Calculated properties

rev-vdW-DF2//r²SCAN+rVV10 run on hydrogen-terminated Si(001)-2×1 surface with one carbon atom just beneath the reaction site, reaction SiH4(g) + H* → SiH3* + H2(g) (exchange with a surface group; the molecule's Si atom gives one of its own H atoms to the leaving group, and takes the surface's) at a surface Si atom, cell cross-section 2.36 nm² parallel to the surface (remark: not checked against measurements) finished: activation barrier (from the adsorbed state) = 2.26 eV, transition-state energy (relative to the separated reactants) = 2.05 eV, reverse barrier (from the adsorbed products) = 2.25 eV, overall barrier (largest rise from any state to a later one, desorption included) = 2.26 eV
harmonic transition-state theory on optB88-vdW//rev-vdW-DF2 run on CH3CCC(CH3)O* dissociation to CH3C(O)CCCH2* + H* over the Ru/Si-terminated CsCl-type RuSi(110) slab (remark: the same calculation in rev-vdW-DF2 missed its lab check on barriers) finished: log10 of the forward rate constant in s⁻¹ (200 °C) = 4.2, log10 of the forward rate constant in s⁻¹ (300 °C) = 5.7, log10 of the forward rate constant in s⁻¹ (400 °C) = 6.8, log10 of the backward rate constant in s⁻¹ (300 °C, per site at unit coverages) = 9.1, log10 of the reaction probability per collision from the gas (300 °C) = 0.0
ωB97M-V//ωB97X-D3(BJ) run on the gas-phase dissociation (CH2SiH2)3 → C3H11Si3 (SMILES [CH]1[SiH2]C[SiH2]C[SiH2]1) + H, parent molecule: 1,3,5-trisilacyclohexane (remark: not checked against measurements) finished: bond dissociation energy at 0 K = 4.20 eV
r2SCAN run on amorphous InGaZnO_x (In/Ga/Zn molar ratio 5/1/6), In atom (bonded to 5 O and 1 H; to 5 O without the defect; 2.13 Å from the defect) at an O vacancy holding two H (charge 0; as two H on metals; the missing O was bonded to 1 In, 1 Ga and 1 Zn; nearest metals Zn at 1.9 Å, Ga at 1.9 Å, In at 2.3 Å, Zn at 3.4 Å and Zn at 3.5 Å) (remark: such values missed their lab check, which had only other elements; a learned potential made the glass) finished: quadrupole coupling C_Q of ¹¹⁵In = -172 MHz, field-gradient asymmetry η = 0.49
r²SCAN on r²SCAN+rVV10 geometries run on low-cristobalite SiO2 (101) facet terminated by single silanols at 4.9/nm², adsorbed product of the step Zn-O-H* + Hf(NMe2)4 → Zn-O-Hf(NMe2)3* + HNMe2 (earlier: ZnMe2 binds at O-H and loses Me as CH4, then H2O replaces the grafted group's Me with OH, releasing CH4), θ = 0.61 nm⁻² (remark: the product may have lower forms) finished: shift of the vacuum level by the adsorbate (relative to the adsorbate-free surface) = -0.94 eV
r²SCAN+rVV10 run on RuCp2 adsorbed on θ-TaN(0001), with a full layer of NH in the places of the next N, adsorbed without dissociation, 1.12/nm² (remark: not checked against measurements; an idealized termination) finished: adsorption energy (negative if bound) = -0.64 eV
PBE0-D3(BJ) run on gaseous WOBr2 (remark: a ground state's spin is unsure) finished: W-Br distance (centre to ligand) = 2.406 Å, W-O distance (centre to ligand) = 1.668 Å, intrinsic atomic orbital charge on the central W = 1.17 e, Bader charge on the central W = 1.87 e
ωB97M-V//r²SCAN+rVV10 run on GaN(0001), with three Cl for every four top Ga atoms, etch step *GaCl + *N + HF(g) + HF(g) → *GaCl-F + *N-H + HF(g) (HF splitting its H-F bond over GaCl and N, with a second HF as the proton's relay), at a site where one N atom starts bonded to Ga at 1.93, Ga at 1.94, Ga at 1.95, Ga at 1.98 Å, 1.05 nm² cell (remark: not checked against measurements; other bonds change too; the polar slab has an unscreened field; the product isn't quite the equation's) finished: reaction energy (from the separated reactants to the separated products) = 0.70 eV, reaction energy (from the separated reactants to the adsorbed products, before desorption) = 0.64 eV
B2GP-PLYP-D3(BJ)//ωB97X-D3(BJ) run on gaseous Zn(OH)(dmap), name: (1-dimethylamino-2-propoxo)(hydroxo)zinc (remark: not checked against measurements; the ion is at best metastable) finished: anion vertical detachment energy = 0.99 eV
B3LYP-D4/C-PCM with no outer waters run on [Ca(C4H4O6)(H2O)5]⁰(aq), dodecahedral, singlet, ligand bound by 2 alcohol OH and 1 carboxyl O, protonated at coordinated alcohol O ×2; ligand, in any protonation state: L-tartrate finished: bond length from Ca to the ligand's carboxyl O = 2.409 Å, shortest bond length from Ca to the ligand's alcohol OH = 2.483 Å, longest bond length from Ca to the ligand's alcohol OH = 2.625 Å, shortest bond length from Ca to water = 2.434 Å, longest bond length from Ca to water = 2.484 Å
r2SCAN run on low-density a-InGaZnO4 (ρ = 4.75 g/cm³), Ga atom (neighbours O at 1.83, 1.86, 1.86 and 1.86 Å; nearest metal In at 2.99 Å; 4.88 Å from the defect) at an O vacancy (charge +1; the missing O was bonded to 2 In and 1 Ga; nearest metals In at 1.8 Å, Ga at 2.0 Å, Zn at 3.0 Å, In at 3.1 Å and Ga at 3.4 Å) (remark: a learned potential made the glass; this form is never the stable one in HSE06) finished: net s spin on the atom (in its PAW sphere) = 0.001 electrons, net p spin on the atom (in its PAW sphere) = 0.002 electrons, net d spin on the atom (in its PAW sphere) = 0.001 electrons
PBE0-D3(BJ)//ωB97X-D3(BJ) run on electron-induced heterolytic cleavage of gas-phase PtO into the Pt cation and the O anion (remark: not checked against measurements; includes a large, rough spin-orbit shift) finished: thermochemical threshold energy at 0 K = 11.54 eV